formula & symmetry & case & functional & result & observed \\
\hline
rhombohedral Hf$_{4}$C$_{3}$N & R$\bar{3}$m, rhombohedral & zirconium on the hafnium site (next to 6 C), -0.5% biaxial strain in the (0001) plane (cubic {111}), 25% Zr substitution & DFT (LDA) & mean density of states in a window of roughly ±0.4 eV centred on E$_{F}$ 0.160 states/eV per atom & - \\
tetragonal AlGaTi & I$\bar{4}$m2, tetragonal & nickel on the aluminum site (next to 8 Al and 4 Ti), substituted fraction x = 1/8 & DFT-PBE & mean density of states in a window of roughly ±0.4 eV centred on E$_{F}$ 0.464 states/eV per atom & - \\
orthorhombic Zn$_{2}$CdS$_{2}$Se(1 0 0) slab & Imm2, orthorhombic & 6.0-Å-thick slab & revPBE & ionization potential 5.60 eV & - \\
ZnO & F-43m & (110) surface, 6.4 Å film & DFT-PBEsol & calculated VBM–CBM gap 1.33 eV & bulk ZnO (zinc blende, F-43m): band gap = 3.27 eV \\